Simulation summary

Calculations on the reaction Mo((CH3)3CN)(N(CH3)2)2* → Mo(N(CH3)2)2* + (CH3)3CN* on Si-terminated hexagonal MoSi2(10-11) with optB88-vdW//rev-vdW-DF2 (remark: this method puts whole depositions too far uphill) yield a ΔE of reaction with adsorbates at infinite separation of -0.87 eV.

Calculations on the reaction Ru(chd)* + O* → Ru* + cyclo[CH(O)CH2CH2CHCHCH]* on Ru(10-15) (chd: 1,3-cyclohexadiene) with optB88-vdW//rev-vdW-DF2 (remark: this method puts whole depositions too far uphill) yield a ΔE of reaction with adsorbates at infinite separation of 1.24 eV.

Calculations on the reaction Mo((CH3)3CN)(N(CH3)2)* → Mo(N(CH3)2)* + (CH3)3CN* on Mo(111) with optB88-vdW//rev-vdW-DF2 (remark: this method puts whole depositions too far uphill) yield a ΔE of reaction with adsorbates at infinite separation of 0.49 eV.

Calculations on the reaction B-O + HCl → B-Cl + H-O of one molecule with one B-O bond in borophosphosilicate glass (BPSG) with 3 B and 2 P atoms per 14 Si atoms (Si<sub>28</sub>B<sub>6</sub>P<sub>4</sub>O<sub>75</sub> cell) (B–O scission at a site chosen as representative, 1.38 Å bond, target B bound to 3 O, leaving-group O shared by 1 B and 1 P with a bridging angle of 142°) with PBE0-D3(BJ) on r2SCAN+rVV10 geometries (remark: the same calculation in r2SCAN+rVV10 missed its lab check on reaction energies; the glass is a bond-switching model) yield a reaction energy relative to the gas-phase molecule and the pristine glass (negative = exothermic) of 0.60 eV.

With rev-vdW-DF2, we obtain for W(CH<sub>3</sub>)<sub>3</sub>(a) → W(CH<sub>3</sub>)<sub>2</sub>(a) + CH<sub>3</sub>(a) on the tungsten (110) surface (remark: this method puts whole depositions too far uphill) a ΔE of reaction with adsorbates at infinite separation of -0.95 eV.

Calculations on the etch step *Ga + *AsH + HF(g) + HF(g) → *Ga-F + *AsH-H + HF(g) (HF splitting its H-F bond over Ga and AsH, with a second HF as the proton's relay) on GaAs(110), with one OH on each top Ga and one H on each top As (1.35 nm² cell) with RPBE//r2SCAN+rVV10 (remark: not checked against measurements; an adsorbed atom ends beneath the surface; the surface is metastable, as it has a lower form) yield a reaction energy from the separated reactants to the separated products, at the best site found of 0.24 eV.

Calculations on H elimination from cyclo[CH<sub>2</sub>CH<sub>2</sub>CH<sub>2</sub>CH<sub>2</sub>CH<sub>2</sub>CH<sub>2</sub>CH<sub>2</sub>CH<sub>2</sub>]* to give cyclo[CH<sub>2</sub>CH<sub>2</sub>CH<sub>2</sub>CH<sub>2</sub>CH<sub>2</sub>CH<sub>2</sub>CH<sub>2</sub>CH]* + H* on the Si-terminated (011) face of IrSi (b < a < c) with r2SCAN+rVV10//rev-vdW-DF2 (remark: not checked against measurements) yield a ΔE of reaction with adsorbates at infinite separation of -0.62 eV.

With rev-vdW-DF2, we obtain for surface decomposition of C<sub>2</sub>H<sub>5</sub>* to CH<sub>3</sub>CH* + H* on the Al termination of RuAl(100) (remark: not checked against measurements) a ΔE of reaction with adsorbates at infinite separation of 0.83 eV.

Calculations on NiAl(110), Al/Ni-terminated: cyclo[C(CCH<sub>3</sub>)CCHCHCH]* → cyclo[C(CCH<sub>2</sub>)CCHCHCH]* + H* with r2SCAN+rVV10//rev-vdW-DF2 (remark: not checked against measurements) yield a ΔE of reaction with adsorbates at infinite separation of -0.07 eV.

With RPBE//rev-vdW-DF2, we obtain for H* + SiI* → Si* + HI* on Cu(111) (remark: not checked against measurements) a ΔE of reaction with adsorbates at infinite separation of 1.54 eV.

With optB88-vdW//rev-vdW-DF2, we obtain for ZnF<sub>2</sub>* → ZnF* + F* on Ir(111) (remark: this method puts whole depositions too far uphill) a ΔE of reaction with adsorbates at infinite separation of 0.07 eV.

With optB88-vdW//rev-vdW-DF2, we obtain for the reaction cyclo[CH2CH2CH2CH2CH]* → cyclo[CH2CH2CH2CHCH]* + H* on Ni(111) (remark: not checked against measurements) a ΔE of reaction with adsorbates at infinite separation of -0.50 eV.

Calculations on the reaction O-[C3H9Si]* + MoOCl4 → O-MoOCl3* + [C3H9Si]Cl at a full inhibitor layer of (dimethylamino)trimethylsilane (bound by SiMe3(NMe2) + H* → SiC3H9* + C2H7N; 2.8 per nm²), less one molecule per cell, on amorphous SiO<sub>2</sub> with 4.1×10¹⁴ OH/cm² (simulation cell cross-section 1.45 nm²) with optB88-vdW//r2SCAN+rVV10 (remark: not checked against measurements; one patch of a glass that a learned potential made; the slab has a lower form) yield an adsorbed-product state energy with respect to the isolated reactants of -0.32 eV and an energy of the separated products relative to the separated reactants of 0.05 eV.

Calculations on the reaction Ti(N(CH3)2)2Cl2* → Ti(N(CH3)2)Cl2* + N(CH3)2* on Al-terminated γ-TiAl(110) with RPBE//rev-vdW-DF2 (remark: this method puts whole depositions too far uphill) yield a ΔE of reaction with adsorbates at infinite separation of -0.20 eV.

Calculations on the reaction [C2H5S]* + MoCl5 → Cl* + [C2H5S]MoCl4 at a full inhibitor layer of ethanethiol (bound by EtSH + OH* → C2H5S* + H2O; 4.5 per nm²), less one molecule per cell, on amorphous Al<sub>2</sub>O<sub>3</sub> with 7.2×10¹⁴ OH/cm² (simulation cell cross-section 1.11 nm²) with HSE06-D3(BJ)//r2SCAN+rVV10 (remark: not checked against measurements; one patch of a glass that a learned potential made; the slab has a lower form) yield an energy of the separated products relative to the separated reactants of -0.83 eV.

With ωB97M-V//r2SCAN+rVV10, we obtain for the reaction H* + H* → H2(g) (recombinative desorption) at two bonded surface atoms (Ga-H and N-H) on otherwise clean GaN(10-10) surface (periodic surface cell, 1.32 nm²) (remark: not checked against measurements) an energy change of reaction, final state = separated products of 2.03 eV, a ΔE(ads. products), pre-desorption reaction energy of 1.85 eV and a product desorption energy of 0.18 eV.

With r2SCAN+rVV10, we obtain for the reaction Si-CH3 + H2O → Si-OH + CH4 of one molecule with one Si-CH3 bond in amorphous carbon-doped silicon oxide (SiCOH) with a methyl/Si molar ratio of one third (represented by Si<sub>30</sub>C<sub>10</sub>O<sub>55</sub>H<sub>30</sub>) (mean of representative bonds, n = 3) (remark: this method missed its lab check on reaction energies; the glass is a bond-switching model) a reaction energy (relative to the gas-phase molecule and pristine glass, by-product in the gas phase, negative if exothermic) of -1.14 eV.

With optB88-vdW//r2SCAN+rVV10, we obtain for the reaction C2H3O2* + H2O → AcOH + OH* at a full inhibitor layer of acetic acid (bound by AcOH → C2H3O2* + ½ H2; 5.6 per nm²) on TiN (100), bare (simulation cell cross-section 1.78 nm²) (remark: r2SCAN+rVV10 missed its lab check on layers' densities and losses) an adsorbed-product state energy with respect to the isolated reactants of 0.50 eV, an energy of the separated products relative to the separated reactants of 1.52 eV and a by-product desorption energy of 1.02 eV.

With RPBE//r2SCAN+rVV10, we obtain for the reaction NH2(g) + H* → NH3(g) (abstraction by a radical) at a surface N adatom on AlN(0001)-2×2, N adatom structure, H-covered (periodic surface cell, 1.00 nm²) (remark: not checked against measurements) an overall reaction energy, from separated reactants to separated products of 0.15 eV.

Calculations on CH<sub>3</sub>C(CH<sub>2</sub>)OH(ads) → CH<sub>3</sub>C(CH)OH(ads) + H(ads) on CoAl(110) with mixed Al/Co termination with optB88-vdW//rev-vdW-DF2 (remark: not checked against measurements) yield a ΔE of reaction with adsorbates at infinite separation of -0.33 eV.

Calculations on the dissociation of Mo(CH<sub>3</sub>C(CH<sub>2</sub>)(CH<sub>3</sub>)N)* into Mo* and CH<sub>3</sub>C(CH<sub>2</sub>)(CH<sub>3</sub>)N* on Si-terminated Mo<sub>5</sub>Si<sub>3</sub>(110) with optB88-vdW//rev-vdW-DF2 (remark: this method puts whole depositions too far uphill) yield a ΔE of reaction with adsorbates at infinite separation of 0.40 eV.

With r2SCAN+rVV10//rev-vdW-DF2, we obtain for surface decomposition of TaF<sub>2</sub>* to TaF* + F* on the Si termination of TaSi<sub>2</sub>(10-12) (remark: this method puts whole depositions too far uphill) a ΔE of reaction with adsorbates at infinite separation of -0.11 eV.

With rev-vdW-DF2, we obtain for the reaction Ni(dmap)2* → Ni(dmap)* + dmap* on Si-terminated NiSi2(111) (dmap: 1-dimethylamino-2-propoxide) (remark: this method puts whole depositions too far uphill) a ΔE of reaction with adsorbates at infinite separation of -3.48 eV.

Calculations on the reaction OH* + MeSO3H → O3SMe* + H2O (MeSO3H = methanesulfonic acid) on amorphous HfO<sub>2</sub> with 6.7×10¹⁴ OH/cm² (simulation cell cross-section 1.19 nm²) with ωB97M-V//r2SCAN+rVV10 (remark: not checked against measurements; one patch of a glass that a learned potential made; other bonds change too) yield an energy of the separated products relative to the separated reactants of -0.20 eV and a by-product desorption energy of 1.96 eV.

With rev-vdW-DF2//r2SCAN+rVV10, we obtain for the etch step *TaCl4 + *Cl → TaCl5(g) (the Ta is an adatom, and takes Cl from the terrace) on Ta(110) with 4.9×10¹⁴ Cl/cm² on its terrace (1.23 nm^2 surface supercell) (remark: not checked against measurements) a ΔE<sub>rxn</sub> including desorption of the products of 4.62 eV.

Calculations on the reaction SiCl3N(CH3)2* → N(CH3)2* + SiCl3* on Si/Ti-terminated C54-TiSi2(131) (axes a < b < c) with RPBE//rev-vdW-DF2 (remark: not checked against measurements) yield a ΔE of reaction with adsorbates at infinite separation of -1.44 eV.

With optB88-vdW//rev-vdW-DF2, we obtain for SiF<sub>2</sub>CH<sub>3</sub>(ads) → SiFCH<sub>3</sub>(ads) + F(ads) on NiSi(111) with mixed Ni/Si termination (remark: not checked against measurements) a ΔE of reaction with adsorbates at infinite separation of -0.26 eV.

Calculations on the reaction Pt(CH3C(O)CHC(CH2)O)* → Pt* + CH3C(O)CHC(CH2)O* on Si-terminated PtSi(011) (axes b < a < c) with optB88-vdW//rev-vdW-DF2 (remark: this method puts whole depositions too far uphill) yield a ΔE of reaction with adsorbates at infinite separation of -0.16 eV.

With RPBE//rev-vdW-DF2, we obtain for the reaction RhCp(CO)* → Rh(Cp)* + CO* on Rh(111) (remark: this method puts whole depositions too far uphill) a ΔE of reaction with adsorbates at infinite separation of -0.66 eV.

With r2SCAN+rVV10//rev-vdW-DF2, we obtain for CH<sub>3</sub>N(CH<sub>3</sub>)CHCN(CH<sub>3</sub>)CH<sub>3</sub>* + O* → CH<sub>3</sub>N(CH<sub>2</sub>)CHCN(CH<sub>3</sub>)CH<sub>3</sub>* + OH* on Co(0001) (remark: not checked against measurements) a ΔE of reaction with adsorbates at infinite separation of 0.02 eV.

Calculations on the reaction Cl* + H* → HCl(g) (recombinative desorption) at neighbouring atoms of two dimers in one row (Ge-Cl and Sn-H) on otherwise adsorbate-free Ge(001)-(2×1) (periodic surface cell, 2.56 nm²) with r2SCAN+rVV10 (remark: not checked against measurements) yield an energy change of reaction, final state = separated products of 1.37 eV, a ΔE(ads. products), pre-desorption reaction energy of 1.02 eV and a product desorption energy of 0.35 eV.

Calculations on the reaction Si<sub>2</sub>H<sub>6</sub>* + Cl* → SiH<sub>3</sub>SiH<sub>2</sub>* + HCl* on Si-terminated NbSi<sub>2</sub>(10-12) with rev-vdW-DF2 (remark: not checked against measurements) yield a ΔE of reaction with adsorbates at infinite separation of 0.65 eV.